SevenNet-0 (machine-learned potential) predicts that IrPtGe2 in Pmn21 has a Hill-averaged shear modulus GH of 27.48 GPa, an aggregate Young's modulus Y (VRH) of 77.39 GPa, a polycrystalline Poisson's ratio ν (Hill average) of 0.408, a speed of sound (longitudinal, polycrystalline) of 3.616 km/s, a vt (polycrystal) of 1.425 km/s and a Debye temperature from elastic wave velocities of 189.5 K.